DFT results

Formula & Space group & Method & Remark & Result \\
\hline
monoclinic CdBi$_{2}$S$_{4}$ & C2/m & r2SCAN meta-GGA & - & directionally averaged hole effective mass (harmonic mean) 0.812 m0 \\
trigonal Ba$_{3}$HfMn$_{2}$O$_{9}$ & P3m1 & DFT (PBEsol) & - & directionally averaged hole effective mass (harmonic mean) 2.304 m0; maximum site-projected spin moment 2.544 Bohr magnetons \\
InB4N5 & I-4 & r2SCAN meta-GGA & - & directionally averaged hole effective mass (harmonic mean) 0.891 m0; Hill-averaged shear modulus G$_{H}$ 218.8 GPa; isotropic Young's modulus in the Voigt–Reuss–Hill (VRH) scheme 530.2 GPa; C$_{11}$ 571.7 GPa; C$_{12}$ 143.7 GPa \\
trigonal SrB$_{2}$F$_{8}$ & P-3m1 & r2SCAN+rVV10 & doubtful & directionally averaged hole effective mass (harmonic mean) 5.967 m0 \\